First-principles data

With vdW-DF2, we obtain for Zr4RuAlC2 in P-6m2 (at 4 GPa) an average DOS within approximately ±0.2 eV of the Fermi level of 0.622 states/eV per atom.
Calculations on MgIrAgIn in P-43m with MS-PBEl (remark: doubtful: it includes the strain energy of another functional's geometry) yield a relative energy vs. F-43m ordering of -8.756 meV per atom.